DFT results

Within r2SCAN+rVV10 on rescaled rev-vdW-DF2 geometries, interstitial H in the subsurface of Al-terminated NiAl(100) (least tightly bound of 7 adsorbed H per cell (10.6 per nm²), incorporated at its most favorable site up to 2.15 Å into the slab, with the others kept on the surface) (remark: the same calculation in rev-vdW-DF2 missed its lab check on pure metals) is found to have an energy relative to H on the surface of 0.59 eV. Within RPBE//rev-vdW-DF2, CH3OH adsorbed on an Ir(111) slab already carrying 2.5 Me-amd per nm² (1.61 nm² cell, Me-amd: N,N'-dimethylacetamidinate) (remark: the same calculation in rev-vdW-DF2 missed its lab check on clean surfaces) is found to have an adsorption energy (negative if bound) of -0.19 eV. Within DFT (r2SCAN), Rh solute in iridium oxide (IrO2) [P4_2/mnm, No. 136] (chemical-potential range limited by precipitation of the pure elements or by vacancies forming spontaneously, without other compounds as competing phases) (remark: not checked against measurements) is found to have an equilibrium activation energy of diffusion as an interstitial, from its most stable site (Ir-rich) of 5.28 eV and an equilibrium activation energy of diffusion as an interstitial, from its most stable site (O-rich) of 8.14 eV. Within HISS, a fluorine dopant on an oxygen site adjacent to an interstitial hydrogen atom in ordered Hf0.5Zr0.5O2 [Pc, No. 7] (O site, CN = 1 Hf + 2 Zr, ⟨d⟩ = 2.11 Å, M = 1 μB (q = +1) and 0 μB (q = 0), metastable geometry for q = +1) (remark: one charge is never the lowest (negative U); such values missed their lab check) is found to have an emission width at 0 K (electron capture at charge +1) of 0.65 eV.